We ran RPBE on rescaled r2SCAN geometries on H_i migration in TiSi (Pnma) (remark: not checked against measurements) and found that its Em along [010] (no ZPE) is 0.60 eV and its activation energy for migration parallel to [010] including r2SCAN zero-point energy is 0.62 eV.
When O on N's site next to a vacancy of Ga in wurtzite GaN (P63mc) (charge -1, spin 1/2, about C1 symmetry, nucleus: Ga with 4 N at 1.92 to 1.96 Å, 1.92 Å from the atom with the most spin) is calculated with PBEsol on HSE06 geometries, the ⁶⁹Ga quadrupolar coupling constant CQ is 12.9 MHz and the atomic spin population (Voronoi partitioning) is -0.003 electrons.
When cyclo[C(O)CHCHCHCHCHCHCH]* + O* → cyclo[C(O)CCHCHCHCHCHCH]* + OH* on Cu(111) is calculated with harmonic transition-state theory on RPBE//rev-vdW-DF2, the log10 k_fwd (s⁻¹ per site, unit coverages) at 200 °C is 4.0, the log10 k_fwd (s⁻¹ per site, unit coverages) at 300 °C is 5.6, the log10 k_fwd (s⁻¹ per site, unit coverages) at 400 °C is 6.8 and the log10 of the reverse rate coefficient in s⁻¹ per surface site at 300 °C, for unit coverages of the reacting species is 5.9.
When an isolated Zn⁰–Pd⁰ atom pair (head-on impact, CM-frame energies, lowest electronic state obtained) is calculated with scalar-relativistic PBE0 (remark: not checked against measurements), the minimum approach distance at an energy of 1000 eV is 0.615 Å and the minimum approach distance at an energy of 3000 eV is 0.445 Å.
We ran transition-state theory on r2SCAN+rVV10 on the ligand transfer F* + SiCl4 → Cl* + SiFCl3, which hands Cl to a top Si atom (originally bonded to 3 O and 1 F) on F-covered amorphous SiO2 (4.1 F atoms/nm²) (surface unit cell of 1.45 nm²) (remark: this method missed its lab check on barriers; one patch of a glass that a learned potential made) and found that its log10 of the pseudo-first-order rate constant in s⁻¹ per free site, from the gas at 1 Torr and 150 °C is -18.8, its log10 of the pseudo-first-order rate constant in s⁻¹ per free site, from the gas at 1 Torr and 250 °C is -15.0, its log10 of the pseudo-first-order rate constant in s⁻¹ per free site, from the gas at 1 Torr and 350 °C is -12.4, its log10 of the surface reaction rate constant in s⁻¹ at 150 °C, from the adsorbed state is -13.4, its log10 of the surface reaction rate constant in s⁻¹ at 250 °C, from the adsorbed state is -8.6 and its log10 of the surface reaction rate constant in s⁻¹ at 350 °C, from the adsorbed state is -5.3.
When the initial uptake of tetraisopropoxohafnium after the inhibitor acetic acid (100 Pa; a layer with a one-molecule gap in each cell wherever it stays) on pristine W(110) compared with an amorphous Si3N4 surface carrying 4.3 NH2 and 4.3 NH groups per nm² (gas-phase precursor at a pressure of 10 Pa) is calculated with transition-state theory on rev-vdW-DF2//r2SCAN+rVV10 (no better than guessing on published processes) (remark: this method missed its lab check on sticking probabilities; first steps on ideal surfaces, not a film's selectivity; one patch of a glass that a learned potential made; the slab has a lower form; this approach missed its lab check on selectivity; uptake on W(110) is rough), the base-10 logarithm of the uptake rate on W(110) relative to Si3N4 at 150 °C is -21.7, the base-10 logarithm of the uptake rate on W(110) relative to Si3N4 at 250 °C is -17.6 and the base-10 logarithm of the uptake rate on W(110) relative to Si3N4 at 350 °C is -14.8.
When a Ru atom (in O2Ru; bonded to 2 O, and to 2 Ru of the surface) of reacted RuO4 (split into O2Ru (on Ru) and 2 × O (on Ru)) on Ru(0001), with a quarter layer of O in hcp hollows (2×2) (coverage 0.99 per nm²) is calculated with r2SCAN on r2SCAN+rVV10 geometries (remark: other products may be lower), the net Bader charge of the ruthenium atom in the ground state is 1.15 e, the final-state Bader charge of Ru, including the core-hole charge is 0.77 e and the Bader electrons gained by the adsorbate upon core-hole creation (overestimates the charge transfer) is 1.16.
We ran r2SCAN-D4//PBE0-D3(BJ) on the gas-phase reaction AlH2(EtCp) → AlH2(CH3) + cyclo[C(CH2)CHCHCHCH] (remark: not checked against measurements) and found that its ΔH_rxn at 298 K is 164.5 kJ mol⁻¹.
We ran rev-vdW-DF2 on MoCl adsorbed on Mo(110) precovered with 14.3 Si per nm² (1.12 nm² cell) (remark: this method missed its lab check on clean surfaces; the surface itself rearranges) and found that its formation energy w.r.t. Mo(s) + HCl(g) + H2(g) is -1.14 eV and its ΔE_ads relative to the clean surface (positive = weaker adsorption) is -0.41 eV.
When one N atom replacing one O atom in amorphous In-Ga-Zn oxide (In:Ga:Zn atomic ratio 4:1:1) (O site with bonds of 1.98 Å to Ga, 2.05 Å to Zn, and 2.11 and 2.21 Å to In before substitution) is calculated with HSE06 (relaxed in HSE06) (remark: a learned potential made the glass; not checked against measurements, and a related check on crystals missed; one site in one model; may include the glass's own relaxation), the transition level ε(−/0) measured down from the CBM is 1.03 eV and the transition level ε(−/0) measured from the VBM is 1.32 eV.
When N on O's site in amorphous InGaZnO4 (cooled at 3 K/ps) (at an O site originally bonded to Ga at 1.88 Å, Zn at 2.02 Å, Zn at 2.10 Å, In at 2.29 Å, Fermi level at the conduction band minimum, against ½N2 and ½O2) is calculated with HISS (remark: a learned potential made the glass; not checked against measurements, and a related check on crystals missed; one site in one model), the E^f (q = -1) is 3.47 eV.
We ran dielectric-dependent range-separated hybrid r2SCAN on O on Sb's site in free-standing monolayer antimonene (buckled honeycomb) (remark: such values missed their lab check) and found that its transition level ε(0/+) measured from the VBM is 0.31 eV, its transition level ε(0/+) measured down from the CBM is 2.22 eV, its position of the +1/0 defect transition level relative to E_vac is -5.32 eV, its transition level ε(−/0) measured from the VBM is 1.72 eV, its transition level ε(−/0) measured down from the CBM is 0.81 eV and its position of the 0/-1 defect transition level relative to E_vac is -3.91 eV.
When gaseous YI2⁻ (singlet, anion of: yttrium diiodide) is calculated with ωB97X-D3(BJ), the zero-point energy EZP is 0.026 eV.
We ran r2SCAN+rVV10 on CH4 on NH2/H-terminated Si(100)-(2×1), one of each per dimer, with the NH2 groups all on one side of the dimer row (undissociated, 0.85 molecules/nm²) and found that its surface deformation energy is 0.00 eV, its deformation energy of the adsorbate is 0.00 eV, its E_int between the deformed adsorbate and surface is -0.13 eV, its adsorption energy contribution from nonlocal vdW correlation is -0.09 eV, its ΔE_ZPE on adsorption is 0.03 eV and its highest harmonic vibrational frequency of the adsorbate is 3147 cm-1.
We ran RPBE//rev-vdW-DF2 on *Al(C2H5) → *Al + *C2H5 on NiAl(110), Al/Ni-terminated (remark: this method puts whole depositions too far uphill) and found that its energy change of the surface reaction, each species adsorbed on its own is 1.52 eV.
When a 5-layer stack of MoS2 in AbA BcB CaC AcA CaC stacking (site order: bottom to top, uppercase = anion) is calculated with DFT (LDA) (remark: not checked against measurements), the valence band maximum with respect to the top-surface vacuum level is -5.457 eV and the E_CBM − E_vac (top side) is -4.657 eV.